formula & system & method & remark & energy of the transition state relative to the neutral site alone and HCl in the gas [eV] \\
\hline
an O vacancy near the interface of SiO2 on Si0.75Ge0.25(001) strained to Si & 0.9 Å into the Si0.75Ge0.25 from interface 1, total charge 0, reaction: Si-Si + HCl → Si-Cl + H-Si & HISS & one path at one site in one model; more than one step, with one saddle converged; not checked against measurements & 1.40 \\